| compound | system | method | remark | total electron-impact ionization cross section at 10 eV [Å²] | total electron-impact ionization cross section at 12 eV [Å²] | total electron-impact ionization cross section at 15 eV [Å²] | total electron-impact ionization cross section at 20 eV [Å²] | total electron-impact ionization cross section at 30 eV [Å²] | total electron-impact ionization cross section at 50 eV [Å²] |
|---|---|---|---|---|---|---|---|---|---|
| gaseous Ge(OEt)3 | name: triethoxogermanium | binary-encounter-Bethe (BEB) theory on Hartree-Fock orbitals with an ωB97M-V threshold | not checked against measurements | 0.186 | 0.395 | 1.90 | 6.46 | 14.0 | 20.9 |